We ran DD-r2SCAN on substitutional Re on the Hf site (Re_Hf) in baddeleyite-type hafnia (total spin moment of 0 μB in the -3 charge state and 1 μB in the -4 charge state, with a metastable structure in the -3 charge state) (remark: one charge is never the lowest (negative U); a lower electronic state was found; such values missed their lab check) and found that its Franck–Condon relaxation energy in charge state -3 after a vertical transition from charge state -4 is 1.03 eV, its S_HR in charge state -3, from the geometry of charge state -4 is 27, its energy of the effective phonon mode at charge -3, 1D configuration coordinate for the -3/-4 transition is 31 meV, its Franck–Condon relaxation energy in charge state -4 after a vertical transition from charge state -3 is 1.06 eV, its S_HR in charge state -4, from the geometry of charge state -3 is 28 and its energy of the effective phonon mode at charge -4, 1D configuration coordinate for the -3/-4 transition is 32 meV.

We ran r2SCAN on substitutional Re on the Si site (Re_Si) in alpha-quartz silica (N↑ − N↓ equivalent to 2 μB at q = +1 and 1 μB at q = 0) (remark: such values missed their lab check) and found that its Franck–Condon relaxation energy in charge state +1 after a vertical transition from charge state 0 is 1.30 eV, its S_HR in charge state +1, from the geometry of charge state 0 is 48, its energy of the effective phonon mode at charge +1, 1D configuration coordinate for the +1/0 transition is 21 meV, its Franck–Condon relaxation energy in charge state 0 after a vertical transition from charge state +1 is 1.52 eV, its S_HR in charge state 0, from the geometry of charge state +1 is 45 and its energy of the effective phonon mode at charge 0, 1D configuration coordinate for the +1/0 transition is 28 meV.

When substitutional Pd on the Si site (Pd_Si) in β-silicon nitride (N↑ − N↓ equivalent to 3 μB at q = -1 and 2 μB at q = -2) is calculated with HISS (remark: the spin is unsure; such values missed their lab check), the Franck–Condon relaxation energy in charge state -1 after a vertical transition from charge state -2 is 0.74 eV, the S_HR in charge state -1, from the geometry of charge state -2 is 18, the energy of the effective phonon mode at charge -1, 1D configuration coordinate for the -1/-2 transition is 33 meV, the Franck–Condon relaxation energy in charge state -2 after a vertical transition from charge state -1 is 0.73 eV, the S_HR in charge state -2, from the geometry of charge state -1 is 18 and the energy of the effective phonon mode at charge -2, 1D configuration coordinate for the -1/-2 transition is 33 meV.

We ran DD-r2SCAN on the vacancy–Ti complex (V_C–Ti_Si) in 4H-silicon carbide (at the h site of C and the k site of Si, spin moment 0 μB in charge state 0 and 1 μB in charge state -1) (remark: the spin is unsure; a lower electronic state was found; such values missed their lab check) and found that its Franck–Condon relaxation energy in charge state 0 after a vertical transition from charge state -1 is 0.47 eV, its S_HR in charge state 0, from the geometry of charge state -1 is 9.5, its energy of the effective phonon mode at charge 0, 1D configuration coordinate for the 0/-1 transition is 44 meV, its Franck–Condon relaxation energy in charge state -1 after a vertical transition from charge state 0 is 0.48 eV, its S_HR in charge state -1, from the geometry of charge state 0 is 9.4 and its energy of the effective phonon mode at charge -1, 1D configuration coordinate for the 0/-1 transition is 46 meV.

We ran DD-r2SCAN on substitutional Sb on the Al site (Sb_Al) in α-aluminum oxide (R-3c) (N↑ − N↓ equivalent to 0 μB at q = +2 and 1 μB at q = +1) (remark: one charge is never the lowest (negative U); such values missed their lab check) and found that its Franck–Condon relaxation energy in charge state +2 after a vertical transition from charge state +1 is 2.04 eV, its S_HR in charge state +2, from the geometry of charge state +1 is 35, its energy of the effective phonon mode at charge +2, 1D configuration coordinate for the +2/+1 transition is 52 meV, its Franck–Condon relaxation energy in charge state +1 after a vertical transition from charge state +2 is 2.18 eV, its S_HR in charge state +1, from the geometry of charge state +2 is 37 and its energy of the effective phonon mode at charge +1, 1D configuration coordinate for the +2/+1 transition is 53 meV.

When Sn on Si's site next to a vacancy of Si in diamond cubic Si (Fd-3m) (net spin 2 μB at charge 0 and 1 μB at charge -1) is calculated with DD-r2SCAN (remark: it has rearranged away from the named sites; the spin is unsure; such values missed their lab check), the Franck–Condon relaxation energy in charge state 0 after a vertical transition from charge state -1 is 0.05 eV, the S_HR in charge state 0, from the geometry of charge state -1 is 1.8, the energy of the effective phonon mode at charge 0, 1D configuration coordinate for the 0/-1 transition is 25 meV, the Franck–Condon relaxation energy in charge state -1 after a vertical transition from charge state 0 is 0.05 eV, the S_HR in charge state -1, from the geometry of charge state 0 is 1.8 and the energy of the effective phonon mode at charge -1, 1D configuration coordinate for the 0/-1 transition is 26 meV.

When Sn on Ga's site next to a vacancy of N in wurtzite GaN (P63mc) (net spin 1 μB at charge +1 and 0 μB at charge 0) is calculated with HISS (remark: such values missed their lab check), the Franck–Condon relaxation energy in charge state +1 after a vertical transition from charge state 0 is 0.88 eV, the S_HR in charge state +1, from the geometry of charge state 0 is 50, the energy of the effective phonon mode at charge +1, 1D configuration coordinate for the +1/0 transition is 15 meV, the Franck–Condon relaxation energy in charge state 0 after a vertical transition from charge state +1 is 0.89 eV, the S_HR in charge state 0, from the geometry of charge state +1 is 38 and the energy of the effective phonon mode at charge 0, 1D configuration coordinate for the +1/0 transition is 21 meV.

We ran HSE06 on substitutional Os on the Ga site (Os_Ga) in InGaZnO4 (IGZO) (P2/m) (no cation disorder, net spin moment per supercell 2 μB in charge state +1 and 3 μB in charge state 0) (remark: a lower electronic state was found; from an extrapolated curve; such values missed their lab check) and found that its Franck–Condon relaxation energy in charge state 0 after a vertical transition from charge state +1 is 1.10 eV and its S_HR in charge state 0, from the geometry of charge state +1 is 32.

We ran HISS on substitutional Mn on the La site (Mn_La) in hexagonal lanthana (P-3m1) (N↑ − N↓ equivalent to 2 μB at q = +2 and 3 μB at q = +1) (remark: one charge is never the lowest (negative U); such values missed their lab check) and found that its Franck–Condon relaxation energy in charge state +2 after a vertical transition from charge state +1 is 1.52 eV, its S_HR in charge state +2, from the geometry of charge state +1 is 39, its energy of the effective phonon mode at charge +2, 1D configuration coordinate for the +2/+1 transition is 35 meV, its Franck–Condon relaxation energy in charge state +1 after a vertical transition from charge state +2 is 1.69 eV, its S_HR in charge state +1, from the geometry of charge state +2 is 45 and its energy of the effective phonon mode at charge +1, 1D configuration coordinate for the +2/+1 transition is 34 meV.